Calculated properties

Compound, System, Functional, Remark, Result
bare Ru(0001) slab, "reaction HfCp(NMe2)3 → C11H22HfN3* + H* (by C-H scission; HfCp(NMe2)3 = (cyclopentadienyl)tris(dimethylamido)hafnium) at a full inhibitor layer of ethanethiol (bound by EtSH → C2H5S* + ½ H2; 6.3 per nm²), 1.57 nm² periodic slab model", rev-vdW-DF2//r2SCAN+rVV10, "not checked against measurements; a product has no bond to the surface, and might desorb", "reaction energy before product desorption, relative to the separated reactants 0.83 eV"
cyclo[CCCCHCH(O)CH]* → cyclo[CCCCCH(O)CH]* + H* on Mo(110), -, optB88-vdW//rev-vdW-DF2, not checked against measurements, reaction energy with each species adsorbed separately -0.12 eV
MeC(NMe)2* + NH3* → MeC(NMe)(NHMe)* + NH2* on Rh(111), "HMe-amd: N,N'-dimethylacetamidine, Me-amd: N,N'-dimethylacetamidinate", r2SCAN+rVV10//rev-vdW-DF2, not checked against measurements; the slab's lower magnetic state isn't used, reaction energy with each species adsorbed separately 0.12 eV
the reaction N(CH3)2* → CH3NCH2* + H* on Si-terminated TiSi(210) (axes b < c < a), -, optB88-vdW//rev-vdW-DF2, not checked against measurements, reaction energy with each species adsorbed separately 0.20 eV